- rhombohedral ordered Ge$_{0.75}$Si$_{0.25}$ (space group R3m), (11$\bar{2}$0) plane strained biaxially by -2.4%: PBEsol volume 21.4 Å³/atom